Task: estimate the r²SCAN result for K2BiF5 [Pnma].
Answer: slope of Eg versus pressure -53.2 meV/GPa, calculated V(dE_g/dV) 1.51 eV, calculated volume deformation potential of the minimum direct band gap 1.51 eV and hydrostatic bulk modulus 28.4 GPa